First-principles data

monoclinic TeOF₂ [P2₁]
functional: r2SCAN+rVV10
Te–O nearest-neighbor distance: 1.92 Å
Te–F nearest-neighbor distance: 1.93 Å

hexagonal MgCu₂ [P6₃/mmc]
functional: r²SCAN
shortest Cu–Cu distance: 2.43 Å
Mg–Cu nearest-neighbor distance: 2.87 Å

rhombohedral Li₂SnGeCl₆ [R3]
functional: r2SCAN+rVV10
Ge–Cl nearest-neighbor distance: 2.41 Å
Li–Cl nearest-neighbor distance: 2.41 Å
Sn–Cl nearest-neighbor distance: 2.60 Å

tetragonal Sr₂FeMoO₆ [I4/m]
functional: r²SCAN
Mo–O nearest-neighbor distance: 1.94 Å
Fe–O nearest-neighbor distance: 2.02 Å
Sr–O nearest-neighbor distance: 2.63 Å